DFT results

[PBE] Zr₂Be₂I [P6̄m2, No. 187]: magnetization M = 0.00 μB/atom
[r2SCAN] LaZnGa [P-6m2]: average volume per atom = 23.0 A^3/atom
[HSE06] Ag2HfS3 [Cmce]: computed bandgap = 1.96 eV
[r2SCAN+rVV10] NaZnAs [F4̄3m, No. 216], (211) facet: γ_surf = 0.54 J m⁻²
[r2SCAN+rVV10] YSiCl [Cmcm]: mass density = 3.39 g/cm³, formation energy with respect to competing phases = 156 meV/atom, E_coh = 4.97 eV atom⁻¹, Fermi-level density of states = 0.20 per eV per atom
[PBE] Th₁₀Sn₇ [P3̄1m, No. 162], (101̄1) facet: vacuum work function = 3.31 eV
[RPBE] Ni₃OsP₂ [P4̄m2, No. 115], (110) facet: ΔE_N (RPBE) = -0.58 eV
[VASP (PBEsol with hybrid band edges)] BAs:Be (N_Be = 10^18.6 cm⁻³, T_growth = 900 °C, anion share = 0.4) (remark: an upper limit): log10 of the compensating charge density in e/cm³ = 12